Calculated properties

formula	system	method	remark	core-level In 3d binding-energy shift (relative to its element's mean in the defect-free film) [eV]
non-crystalline InGaZnO4	In atom (with a share of the trapped electrons; neighbours O at 2.14, 2.18 and 2.24 Å; nearest metal Zn at 2.94 Å; 2.59 Å from the defect) at interstitial H (charge -1; as a hydroxyl; nearest metals Zn at 2.4 Å, In at 2.6 Å, In at 2.6 Å, Zn at 2.8 Å and In at 3.2 Å)	HSE06 ΔSCF on r²SCAN geometries	not checked against measurements; a learned potential made the glass; it may ionize in a larger cell; metals trap two of the electrons, and in HSE06 such forms are almost never as stable as charge +1; includes a lasting rearrangement of the glass; without the cell's charged background, about 0.2 eV higher per unit of positive charge	-1.04